Calculated properties

C6Br6 [P2_1/c, #14]; r2SCAN+D3(BJ); hole mass (harmonic mean over directions) 2.071 m_e
C4H4AlI3N2 [P-1, #2], on the lattice of C4H4GaI3N2; LDA (remark: doubtful); hole mass (harmonic mean over directions) 1.803 m_e
KPH [P1, #1]; HSE06 (remark: doubtful); hole mass (harmonic mean over directions) 1.816 m_e
ordered Ag2Si0.5Ge0.5S3 [Cm, #8], at 6 GPa; PBEsol; hole mass (harmonic mean over directions) 0.725 m_e
NaBiS2 [Cm]; PBEsol (remark: doubtful); hole mass (harmonic mean over directions) 0.898 m_e
PdSBr [C2/m]; rev-vdW-DF2 (remark: doubtful); hole mass (harmonic mean over directions) 1.274 m_e
phosphorus [R-3m, #166]; SCAN+rVV10; hole mass (harmonic mean over directions) 1.840 m_e; vs experiment: P (black phosphorus, Cmce): hole mass 0.238 m_e (single crystal, cyclotron mass, field perpendicular to ac plane, 10.4 meV, cyclotron resonance)
AlN [F-43m], +4.5% shear strain between [110] and [001]; MGGAC; hole mass (harmonic mean over directions) 0.736 m_e
AuAgNa8Br6 [Immm, #71]; r2SCAN; hole mass (harmonic mean over directions) 0.552 m_e
AlScLa2O6 [C2/m, #12]; WC; hole mass (harmonic mean over directions) 1.440 m_e
In2SeS [P-6m2], -1% biaxial strain in the (0001) plane; LDA; hole mass (harmonic mean over directions) 0.190 m_e; energy relative to the unstrained cell 1.922 meV/atom; mean in-plane stress, positive in tension -0.968 GPa
Fe2MgSr3O9 [P-3m1, #164], -4.5% biaxial strain in the (0001) plane, other dimensions held; PBEsol; hole mass (harmonic mean over directions) 1.108 m_e; largest spin moment on one atom 2.154 μB; energy relative to the unstrained cell 61.57 meV/atom; mean in-plane stress, positive in tension -21.33 GPa
HgPbCs2Cl6 [Fm-3m, #225], -3.6% uniaxial strain along [111]; TASK; hole mass (harmonic mean over directions) 0.497 m_e
CdPtF6 [P-31c], on the lattice of ZnPtF6; PBEsol (remark: doubtful); hole mass (harmonic mean over directions) 4.966 m_e
BaSrYTaO6 [I-4]; HSE06 (remark: doubtful); hole mass (harmonic mean over directions) 2.872 m_e
ScYLi2Te4 [P2/m, #10]; LMBJ; hole mass (harmonic mean over directions) 0.361 m_e